Computed values

r²SCAN ΔSCF gives a V_{N}-Ge_{Si} pair in β-silicon nitride (charge -1, on the N site with 3 Si at 1.73 to 1.74 Å, atom: Ge with 3 N at 1.86 to 1.92 Å, part of the defect) (remark: such values missed their lab check) a Ge 2p core-level binding energy shift relative to substitutional Ge on the Si site in charge state 0 of -2.05 eV, a Ge 2p initial-state CLS vs. Ge_Si (q = 0) of -1.69 eV and a final-state component of the Ge 2p CLS (vs. Ge_Si with q = 0) of -0.36 eV.

r²SCAN gives a single Al adatom on the mixed Al–Au-terminated P21/m AuAl(10-1) surface (ideal truncation of the bulk, most favorable termination, lattice angle β = 92°) (remark: this method missed its lab check on pure metals' adatoms; a lower path may exist; may depend on the cell's size; this ideal face wouldn't be stable in equilibrium) a migration energy barrier transverse to [010] of 1.18 eV.

HSE06 (partly with r²SCAN force constants) + T-matrix and Boltzmann transport predicts that the point defect H_{O} in zinc oxide (charge state +1, free-carrier scattering neglected, defect concentration 1 × 10²⁰ cm⁻³, T = 300 K, RTA) (remark: the same calculation in r2SCAN missed its lab check on dopants that give free carriers; the defect's scattering is probably a little low; rough, as an atom is too loosely held to be harmonic) has a frequency up to which the spectral thermal conductivity integrates to 50% of κ_lat of 2.4 THz and a mean free path below which phonons carry 50% of the heat of 40 nm.

RPBE//rev-vdW-DF2 gives BiI3-type vanadium(III) bromide (remark: open d shells are described poorly without a U; only collinear orders in a small cell were searched) a M_tot per f.u. of 2 Bohr magnetons and a largest local moment of 1.96 Bohr magnetons.